Simulation summary

- CO2 (R-3c), at 2 GPa: HSE06+D3 (remark: doubtful) hole mass (harmonic mean over directions) 3.956 m_e
- C₇H₃ClN₂O₂ (P1̄, No. 2): r²SCAN+D3(BJ) (remark: doubtful) hole mass (harmonic mean over directions) 3.506 m_e
- Cs₄Ag₂PBi (Amm2, No. 38): WC hole mass (harmonic mean over directions) 1.115 m_e
- C₇H₁₁NO₄ (P2₁, No. 4), at 1 gigapascals: r²SCAN+D3(BJ) hole mass (harmonic mean over directions) 3.195 m_e
- Hf₂TeSH₂Br₂ (Pm, No. 6): MGGAC hole mass (harmonic mean over directions) 0.773 m_e, median energy of the optical transitions 5.840 eV
- C₆H₄BClF₃NO₂ (C2/c, No. 15): rVV10 (remark: doubtful) hole mass (harmonic mean over directions) 6.565 m_e
- Cu2HgSiS2TeSe (P1), -3% biaxial strain in the (001) plane: optPBE-vdW hole mass (harmonic mean over directions) 0.650 m_e
- C₁₀H₁₀O₄S₂ (P1̄, No. 2), at 2 gigapascals: rVV10 hole mass (harmonic mean over directions) 1.297 m_e
- C₃H₅N₃O₈ (Cmc2₁, No. 36), at 4 gigapascals: rVV10 (remark: doubtful) hole mass (harmonic mean over directions) 4.595 m_e
- Cd2As2O7 (P-1): r²SCAN-L hole mass (harmonic mean over directions) 2.095 m_e, median energy of the optical transitions 8.684 eV
- PbSnBeSe₃ (P2₁/m, No. 11): r2SCAN hole mass (harmonic mean over directions) 0.350 m_e
- Ge₂H₄O₂SSe (Pc, No. 7), at 4 gigapascals: r²SCAN+D3(BJ)-ATM hole mass (harmonic mean over directions) 1.045 m_e
- Mg₂ZnSe₂Te (Cmc2₁, No. 36): PBEsol hole mass (harmonic mean over directions) 0.424 m_e
- Rb₂Ag₂ZrSe₄ (C222, No. 21): r2SCAN (remark: doubtful) hole mass (harmonic mean over directions) 0.771 m_e
- C₁₀H₇As₃ (P1̄, No. 2): r²SCAN+D3(BJ) hole mass (harmonic mean over directions) 1.464 m_e
- ordered PbSn₃Se₃.₅S₀.₅ (Cm, No. 8), +2% equibiaxial strain in (010), other strain components zero: rev-vdW-DF2 hole mass (harmonic mean over directions) 0.225 m_e, energy relative to the unstrained cell 4.053 meV/atom, mean in-plane stress, positive in tension 1.139 GPa
- alpha-PbO (P4/nmm, No. 129), applied [100]–[001] shear of +6.75%: SG4 (remark: doubtful) hole mass (harmonic mean over directions) 2.414 m_e
- HfMo₂O₈ (P3̄m1, No. 164): r²SCAN+D3(BJ) hole mass (harmonic mean over directions) 3.153 m_e
- C₄H₁₂Br₄FeAs (F4̄3m, No. 216), at 1 gigapascals: r²SCAN+rVV10 hole mass (harmonic mean over directions) 0.957 m_e, largest spin moment on one atom 3.844 μB
- C₁₀H₁₂N₄O₅Se (P1, No. 1): rVV10 (remark: doubtful: two programs disagree under rVV10) hole mass (harmonic mean over directions) 5.074 m_e
- C₁₇H₂₂B₁₀ (P1̄, No. 2): TASK (remark: doubtful) hole mass (harmonic mean over directions) 7.614 m_e
- GeSn2Zn3O6 (P4mm), at 1 GPa: LDA (remark: doubtful) hole mass (harmonic mean over directions) 0.980 m_e
- Na₅AgAs₂S₈ (Pm, No. 6), under uniaxial strain of +1.5% in the [010] direction, other dimensions fixed: PBEsol (remark: doubtful) hole mass (harmonic mean over directions) 2.827 m_e
- Sn₃Br₄I₂ (P3̄m1, No. 164): r2SCAN (remark: doubtful) hole mass (harmonic mean over directions) 1.442 m_e